With PBEsol, we obtain for the 8-formula-unit anatase TiO2 supercell with 1 Zr substituted for Ti (single-domain P-42m phase at 0 K, (101) thin film with 0% in-plane biaxial strain, axes as in undistorted anatase, strain held fixed) (remark: the same calculation in r2SCAN+rVV10 missed its lab check) a cross-plane relative permittivity εr from the D–E chord between ±1 MV/cm of 74.0, a P_ind normal to the film (E = 1 MV/cm, stiffer sense) of 6.29 μC/cm² and an energy density ∫E dP on charging to 1 MV/cm in the stiffer of the two out-of-plane directions of 2.92 J/cm³.
Calculations on the gas-phase dissociative electron attachment e⁻ + EtCpH → C5H5⁻ (SMILES [C]1=CC=CC1) + C2H5 (parent molecule: 1-ethylcyclopentadiene) with CCSD(T)//ωB97X-D3(BJ) (remark: not checked against measurements) yield a thermochemical threshold at 0 K of 3.29 eV.
Calculations on the reaction TeO2F(g) → TeO2(g) + F(g) with r2SCAN-D4//ωB97X-D3(BJ) (remark: not checked against measurements) yield a BDE at 0 K of 2.62 eV.
Calculations on an O atom (of a hydroxyl; neighbours In at 2.14 Å (which has 6 O), In at 2.17 Å (6 O); H at 0.968 Å; 0.97 Å from the defect) at interstitial H (charge -1; as a hydroxyl; nearest metals In at 2.7 Å, In at 2.8 Å, In at 2.9 Å, Ga at 2.9 Å and Zn at 3.1 Å) in amorphous In-Ga-Zn oxide (In:Ga:Zn = 3:1:1) with HSE06 on r2SCAN geometries (remark: such values missed their lab check; a learned potential made the glass; it may ionize in a larger cell; metals trap two of the electrons, and in HSE06 such forms are almost never as stable as charge +1; includes a lasting rearrangement of the glass) yield a NQCC C_Q for ¹⁷O of -6.93 MHz and a ηQ of 0.83.
Calculations on gaseous Ge(OH)(OtBu) (name: (tert-butoxo)(hydroxo)germanium) with ωB97M-V//ωB97X-D3(BJ) yield a proportion of Ge 4p character in the extra electron's orbital in the optimised anion structure of 85 %, a proportion of O 2p character in the extra electron's orbital in the optimised anion structure of 8 %, a weight of the relaxed anion's excess-electron orbital outside the span of the occupied free-atom shells of 4 % and an rms radius of the anion orbital holding the extra electron after geometry relaxation of 2.1 Å.
Calculations on Mn-doped polar orthorhombic ZrO2 (Pca2₁) with Mn on 3.12% of cation sites and charge-compensating vacancies on 1.56% of O sites (cell relaxed to zero stress, single Zr31MnO63 SQS, lowest-energy polarization inversion path found with no imposed uniformity, 32 f.u.) with HSE06 on r2SCAN+rVV10 geometries (remark: not checked against measurements) yield a ferroelectric switching barrier of 29.4 meV per formula unit.
Calculations on tricarbonyl(2,3-dimethylbutadiene)ruthenium adsorbed on a full inhibitor layer of bis(dimethylamino)dimethylsilane (bound by SiMe2(NMe2)2 → SiC4H12N* + C2H6N*; 1.1 per nm²) on bare TiN(100) (1.78 nm² cell) with optB88-vdW//r2SCAN+rVV10 (remark: not checked against measurements) yield a molecular adsorption energy (negative if bound) of -0.92 eV.
With r2SCAN+rVV10, we obtain for the band of the C-C stretch of CH bonded to two C and Hf (mixed with the bend of CH bonded to two C and Hf; C-C stretch of CH3 bonded to C; the 3rd highest in wavenumber of 3 such; 2 modes per cell) at the reacting site after the step O-H* + Hf(MeCp)2Me(OMe) → O-Hf(MeCp)2(OMe)* + CH4 on Q³ α-cristobalite SiO2(101) surface (4.9 SiOH nm⁻²) (in-plane cell area of 1.6 nm²) (remark: such values missed their lab check in r2SCAN+rVV10; the product may have lower forms) a lowest harmonic frequency in the band of 1258 cm⁻¹ and a harmonic wavenumber of the highest mode in the band of 1274 cm⁻¹.
Calculations on 2D NbOI2 (monolayer, NbOI2 prototype) (in a form that is antipolar, with alternate rows of cells reversed, on the polar form's lattice) with PBEsol (remark: not checked against measurements) yield an energy difference ΔE (this structure minus the polar one) of -0.1 meV per 8-atom cell.
With r2SCAN, we obtain for an O atom (bonded to 1 In and 3 Zn; 3.56 Å from the defect) at an O vacancy (charge +2; the missing O was bonded to 1 In, 1 Ga and 1 Zn; nearest metals Zn at 2.3 Å, In at 3.3 Å, Ga at 3.3 Å and In at 3.6 Å) in low-density a-InGaZnO4 (ρ = 4.75 g/cm³) (remark: such values missed their lab check; a learned potential made the glass) a NQCC C_Q for ¹⁷O of -3.89 MHz and a ηQ of 0.36.
Calculations on the reaction Ge-H* + SiH3Cl → Ge-Cl* + SiH4 on Ge(100)-(2×1):H with one H per dimer atom (A = 1.28 nm² per cell) with ωB97M-V//r2SCAN+rVV10 (remark: r2SCAN+rVV10 missed its lab check on barriers; a lower path may exist) yield an activation barrier relative to the adsorbed state of 1.70 eV and a ΔE‡ relative to the separated reactants of 1.35 eV.
With PBEsol, we obtain for a lone Ru adatom on the Ta-alloyed W(110) surface, with Ta in 25% of top-layer sites (remark: the same calculation in r2SCAN+rVV10 missed its lab check on metal adatoms; the added element's arrangement is assumed) an adsorption energy referenced to the isolated gas-phase atom (negative if bound) of -7.647 eV.
With r2SCAN+rVV10, we obtain for an unsupported (010) nanosheet comprising 6 cationic layers of m-ZrO2 (P21/c) (with 1 adsorbed HF per face in a 27 Å² surface unit cell) (remark: not checked against measurements) a mean bond distance from surface OH to its 2 neighbouring cations of 2.17 Å and a mean Bader charge of surface μ_2-OH of -0.68 e.
Calculations on an isolated pair of neutral Ar and Ge atoms (lowest electronic state found, relative to the separate atoms) with scalar-relativistic LDA (remark: not checked against measurements) yield an interatomic potential energy U(r) at r = 0.5 Å of 1114.2 eV, an interatomic potential energy U(r) at r = 0.6 Å of 602.8 eV, an interatomic potential energy U(r) at r = 0.7 Å of 352.1 eV, an interatomic potential energy U(r) at r = 0.8 Å of 221.2 eV, an interatomic potential energy U(r) at r = 0.9 Å of 145.6 eV and an interatomic potential energy U(r) at r = 1 Å of 97.51 eV.
Calculations on a short-circuited Al(111)/wurtzite Al0.67Sc0.33N(0001)/Al(111) capacitor (8 cation planes thick, ordered alloy with zigzag chains of the rarer cation, fcc Al strained to fit the film, abrupt single-domain model, with 1/3 H added for each outermost cation at its top interface) with TASK on r2SCAN+rVV10 geometries (remark: not checked against measurements; an electrode reconstructed) yield a change in mean electron barrier of both interfaces on polarization reversal (Pup − P_down) of -0.22 eV.
With LAK on r2SCAN geometries, we obtain for an In atom (bonded to 6 O; 2.81 Å from the defect) at interstitial H (charge -1; as a hydroxyl; nearest metals In at 2.7 Å, In at 2.8 Å, In at 2.8 Å, In at 2.8 Å and In at 2.9 Å) in amorphous oxide of In and Zn in the atomic ratio 5:1 (remark: such values missed their lab check, which had only other elements; a learned potential made the glass; metals trap two of the electrons, and in HSE06 such forms are almost never as stable as charge +1; includes a lasting rearrangement of the glass) a ¹¹⁵In C_Q of 135 MHz.
With PBEsol + dilute-defect thermodynamics, we obtain for Al3V in I4/mmm (0.2 at.% excess Al, D022 structure) (remark: the same calculation in r2SCAN missed its lab check on diffusion in compounds; a lower path may exist; uses lower magnetic states in which it wasn't relaxed) a Q2V,eff (⟂ c, 300 °C), E_f,2V + Em,2V of 4.12 eV.
Calculations on the reaction OH* + BuSH → SBu* + H2O (BuSH = butanethiol) on a-Ta2O5 slab with 4.7 surface OH per nm² (A = 1.27 nm² per cell) with ωB97M-V//r2SCAN+rVV10 (remark: r2SCAN+rVV10 missed its lab check on barriers; a lower path may exist; one patch of a glass that a learned potential made; the slab has a lower form) yield an activation barrier relative to the adsorbed state of 1.31 eV and a ΔE‡ relative to the separated reactants of 0.00 eV.
Calculations on the reaction OH* + aniline → NHPh* + H2O on a-WO3 with 4.1 OH/nm² (W native oxide model) (A = 1.46 nm² per cell) with HSE06-D3(BJ)//r2SCAN+rVV10 (remark: r2SCAN+rVV10 missed its lab check on barriers; from a constrained structure, not a true saddle; one patch of a glass that a learned potential made) yield an activation barrier relative to the adsorbed state of 1.69 eV and a ΔE‡ relative to the separated reactants of 0.58 eV.
With HSE06 ΔSCF on r2SCAN geometries, we obtain for N on O's site next to a vacancy of O in monoclinic HfO2 in P21/c (charge -1, on the O site with 4 Hf at 2.14 to 2.25 Å, atom: N with 4 Hf at 2.08 to 2.19 Å and 2 O at 2.56 to 2.68 Å, part of the defect) (remark: such values missed their lab check) a N 1s XPS chemical shift vs. N on the O site (q = -1) of 0.05 eV.
With LDA + Kubo-Greenwood on PBEsol geometries, we obtain for a random distribution of interstitial nitrogen in cobalt monosilicide in P213 (mean over directions with stationary atoms, 6.2 defects for every 100 sites of the host lattice) (remark: not checked against measurements; unreliable and perhaps mostly an artifact, as the method gives even the perfect crystal a sizable resistivity; the host has few or slow carriers, so it may be off severalfold; run without spin, though such a defect may be magnetic) a residual electrical resistivity of 397 micro-ohm cm and a ratio of residual resistivity ρ0 to defect content of 64 μΩ cm per % of sites.
With r2SCAN + Boltzmann transport with a constant relaxation time, we obtain for ScNi4As2 in P42/mnm (r2SCAN-relaxed structure) (remark: this method missed its lab check on Hall coefficients for a constant mean free path; the mean Hall coefficient's sign depends on the scattering that is assumed; so anisotropic that a polycrystal's value can lie far from the mean) an ordinary Hall coefficient R0 at 295 K in a weak field parallel to a (negative for electron-like carriers) of 0.527 ×10⁻¹⁰ m³/C, a low-field ordinary RH (295 K, H ∥ c) of 4.44 ×10⁻¹⁰ m³/C and an ordinary Hall coefficient R0 in the weak-field limit at 295 K, averaged over directions (negative for electron-like carriers) of 1.83 ×10⁻¹⁰ m³/C.
Calculations on the gas-phase reaction Ni(dmap)2 → Ni(dmap) + dmap (dmap: 1-dimethylamino-2-propoxo) with PBE0-D3(BJ) (remark: not checked against measurements; a ground state's spin is unsure) yield a bond dissociation energy at 298 K (as an enthalpy) of 412.3 kJ/mol and a reaction entropy at 298 K and 1 bar of 247 J/(mol K).
Calculations on the gas-phase dissociative electron attachment e⁻ + GeCl2 → GeCl⁻ + Cl with CCSD(T)//ωB97X-D3(BJ) (remark: not checked against measurements) yield a thermochemical threshold at 0 K of 2.73 eV.
Calculations on a Zn atom (bonded to 5 O at 1.96 to 2.29 Å) in a-In–Ga–Zn–O with cation ratio In:Ga:Zn = 2:1:2 (pristine, quenched model 1) with r2SCAN (remark: such values missed their lab check; a learned potential made the glass) yield a ⁶⁷Zn quadrupolar coupling constant C_Q of -25.5 MHz and a ηQ of 0.57.
With r2SCAN+rVV10, we obtain for the P21/c monoclinic phase of Hf0.5Zr0.5O2 with Ga dopants on 12.5% of cation sites and Ta co-dopants on 12.5% (unstressed, disorder represented by a single Hf12Zr12Ga4Ta4O64 quasirandom cell) (remark: not checked against measurements) a one third of the trace of the optical dielectric tensor of 4.78.
Calculations on the aqueous cleavage of the Sn-O bond of Sn(CH3)(OH)2-OSn(OH)2CH3 (a cluster model of a tin-oxo resist) by acetic acid (explicit solvation by 3 further H2O, 1 mol dm⁻³ etchant, mechanism in which the metal first coordinates the new ligand) with r2SCAN-D4/SMD//B3LYP-D4 (remark: this method missed its lab check; rough, as its top isn't a saddle; the metal has fewer neighbors than in many solids, so may react far more easily than its film; the metal may hold too few waters; ωB97M-V's barriers on metals are below measured ones; forms with a further bridge, which can be much lower, were left out) yield a ΔG‡(25 °C, largest rise from reactants or any earlier minimum) of 23.5 kJ/mol and a base-10 logarithm of the per-bond Eyring rate in s⁻¹ at 25 °C and an etchant concentration of 1 mol L⁻¹ of 8.7.
With r2SCAN+rVV10, we obtain for Al,Y-codoped polar orthorhombic (Pca2_1) Hf0.5Zr0.5O2 with Al on 3.12% and Y on 3.12% of the cation sites and compensating vacancies on 1.56% of the O sites (zero external stress, single Hf15Zr15AlYO63 SQS cell, concerted ferroelectric switching by O migration across the cation layers via Pbcm) (remark: not checked against measurements) a ferroelectric switching barrier of 134.4 meV per formula unit, a total energy change on polarization reversal with the dopant configuration frozen of 0.3 meV per formula unit and a Ps = ΔP/2 along the c axis of 70.3 μC/cm².
With HSE06, we obtain for indium vacancy (V_In) close to the interface between amorphous Al2O3 and amorphous In3GaZn2O8 (distance from interface 1 into the amorphous In3GaZn2O8: 2.3 Å) (remark: one site in one model; a metastable level; the glass itself may hold the carrier; includes a wider rearrangement of the stack; this method missed its lab check) a thermodynamic transition level ε(-1/-2) relative to the valence band maximum of amorphous In3GaZn2O8 of 2.14 eV and a thermodynamic transition level ε(-2/-3) relative to the valence band maximum of amorphous In3GaZn2O8 of 1.85 eV.
With rev-vdW-DF2, we obtain for CH3C(CH3)N adsorbate on Al3Ta(110), Al-terminated an adsorbate net charge from Bader charge analysis of -0.99 e, a Δφ on adsorption at 1.4 nm² per adsorbate of -0.53 eV and a maximum harmonic vibrational wavenumber of the adsorbate of 3015 cm⁻¹.
With TASK on r2SCAN geometries, we obtain for β-phase Ga2O3 (C2/m) at a doping level of 1.6×10²¹ cm⁻³ (Cl substituting for 2.78% of the O atoms) (neutral impurity under periodic boundary conditions, site surrounded by 3 Ga (1 being tetrahedral), site-symmetry group m (Cs), cell held at the undoped r2SCAN lattice, without spin-orbit coupling) (remark: not checked against measurements) a doped-to-undoped band velocity ratio at the Fermi surface, corrected for supercell band folding of 0.99, an unfolded-band spectral weight at kF of 95 %, a Cl contribution to the band at the Fermi level of 1.4 % and a host band weight on the substitution site before doping (at the Fermi surface) of 1.4 %.
With PBEsol (partly with r2SCAN force constants) + T-matrix and Boltzmann transport, we obtain for P on B's site in cubic BAs in F-43m (neutral) (remark: the same calculation in r2SCAN missed its lab check; rough, as it's largely extrapolated to long waves; rough, as its electronic state depends on the k-points; the force constants are rough) a phonon heat conductivity for 1 × 10²¹ defects per cubic centimeter at room temperature of 25.2 W/(m K).